r²SCAN+rVV10 run on amorphous SiO2 with 4.1 OH/nm², band of the Si-O stretch of OH bonded to Si (mixed with the motion of the slab's own bonds; Si-O stretch of O bonded to Mo and Si; the lower in wavenumber of 2 such; 5 modes per cell) at the reacting site after the step O-H* + O-MoCl4* → (O)2MoCl3* + HCl (earlier: MoCl5 binds at O-H and loses Cl as HCl), simulation cell of 1.5 nm² (remark: such values missed their lab check in r2SCAN+rVV10; one small patch, and a learned potential made the glass; the product may have lower forms) finished: position of the band's lowest-lying mode in the harmonic approximation = 936 cm-1, harmonic wave number of the uppermost mode in the band = 998 cm-1